Formula, Symmetry, Case, Method, Remark, Surface energy γ [J m-2]
intermetallic LaAu₄, I4/mmm, "(001) facet, 4.8 Å film", PET-OMat-S (machine-learned potential), -, 0.74
intermetallic AuAg₄, I4/m, "(110) facet, 4.5 Å film", DFT (r2SCAN), -, 1.08
zirconium carbide (Zr₅C₄), R-3m, "(10-11) facet, 5.7 Å film", DFT (PBEsol), -, 3.27
intermetallic ZrCd, P4/nmm, "(100) facet, 9.2 Å film", r2SCAN+SOC, -, 1.49
intermetallic LaRhSn₂, Cmcm, "(001) facet, 9.2 Å film", OFR2, doubtful: it includes the strain energy of another functional's geometry, 1.03
Rb2Ni3S4, Fmmm, "(110) surface, 10.0 Å film", DFT (PBEsol), -, 0.86
Ba2TbNbO6, I4/m, "(100) surface, 5.9 Å film", DFT (PBEsol), -, 0.92
titanium platinum telluride (Ti₆PtTe₂), P-62m, "(10-10) facet, 18.7 Å film", DFT (r2SCAN), -, 1.34
scandium silver tin sulfide (Sc₂Ag₂SnS₆), C2/m, "(010) facet, 11.2 Å film", r2SCAN+rVV10, -, 1.04
MgGa₂GeO₆, C2/c, "(100) facet, 8.3 Å film", HSEsol, doubtful: it includes the strain energy of another functional's geometry, 0.29
MoCoSi, F-43m, "(110) surface, 7.8 Å film", PET-OMat-S (machine-learned potential), -, 1.89
Zr₃NO, R-3, "(0001) facet, 15.6 Å film", MACE-MPA-0 (machine-learned potential), -, 1.44
hafnium zirconium niobium nitride (Hf₂Zr₂NbN₅), I4mm, "(110) facet, 9.0 Å film", HSE03, doubtful: it includes the strain energy of another functional's geometry, 1.46
rubidium manganese phosphide (RbMnP), P4/nmm, "(100) facet, 13.4 Å film", MACE-MPA-0 (machine-learned potential), -, 0.47
intermetallic MgZr₅Zn₄, P4/mmm, "(101) facet, 6.5 Å film", DFT (r2SCAN), -, 1.78
ScPt4Al3, R-3m, "(11-20) surface, 6.4 Å film", HSE12s, doubtful: it includes the strain energy of another functional's geometry, 1.60
intermetallic BaBi₅, Immm, "(100) facet, 10.1 Å film", DFT (r2SCAN), -, 0.29
Hf₂Se (dihafnium selenide), P6₃/mmc, "(10-10) facet, 11.8 Å film", r2SCAN+SOC, doubtful: it includes the strain energy of another functional's geometry, 2.26
SrSiAs₂O₈, C2/m, "(100) facet, 11.8 Å film", vdW-DF3-opt1, doubtful: it includes the strain energy of another functional's geometry, 1.86
Hf₄GeSi, P4/mcc, "(101) facet, 8.1 Å film", PET-OMat-S (machine-learned potential), -, 2.00
intermetallic RuCoNi₂, R-3m, "(11-20) facet, 6.3 Å film", DFT (r2SCAN), doubtful: it includes the strain energy of another functional's geometry, 2.38
ScRuSi, P-62m, "(10-10) surface, 11.9 Å film", r2SCAN+SOC, doubtful: it includes the strain energy of another functional's geometry, 2.32
magnesium silver chloride (MgAgCl₃), R-3, "(11-20) facet, 13.0 Å film", SOGGA, doubtful: it includes the strain energy of another functional's geometry, 0.23
intermetallic LaAu₂Ag₂, I4/mmm, "(101) facet, 11.5 Å film", DFT (PBEsol), -, 1.16